DFT results

Hf2Zr2O (P4/mmm, No. 123) / BEEF-vdW (remark: without LO-TO splitting) / top optical phonon 444 cm⁻¹